ωB97M-V//r²SCAN+rVV10 predicts that the reaction Al* + NH3(g) → Al(NH3)* at a top Al atom (originally bonded to 3 F and 3 O) on fluorinated α-Al₂O₃(0001) with 10.2 F/nm² (rebuilt surface, 1.37 nm² simulation cell) (remark: not checked against measurements; a state may be metastable; the starting site has a lower form; the surface has many rebuilt forms, and lower ones may exist) has a reaction energy of the ligand's uptake of -2.24 eV.